At the r²SCAN level, Y2AgIn2 [C2/m] shows a colour CIELAB (L*) of 71, a colour CIELAB (a*) of 2, a colour CIELAB (b*) of 4 and a colour CIELAB (C*) of 4.
At the r²SCAN+U shifted to the HSE06 gap level, K$_{3}$SrNi$_{2}$F$_{9}$ [P-3m1] shows a refractive index at 589 nm (across c) of 1.47 and a refractive index at 589 nm (along c) of 1.48.
According to r²SCAN, LaPdCu$_{2}$Ga$_{2}$ [Cmmm] has a quadrupole coupling size (Pd) of 99.5 MHz, a highest NQR line (Pd) of 27.3 MHz, a field gradient Vzz (Cu) of -0.89 ×10²¹ V/m², a field gradient's asymmetry (Cu) of 0.66, a quadrupole coupling size (Cu) of 4.75 MHz and a highest NQR line (Cu) of 2.54 MHz.
According to r²SCAN, YPd7Bi2 [I4/mmm] has a unscreened plasma energy of free electrons of 3.74 eV, a sunlight absorbed by an opaque piece of 41 %, a daylight through a 10 nm film of 20 %, a width of hyperbolic range of 0.00 eV and a mean interband ε2 from 800 to 2500 nm of 38.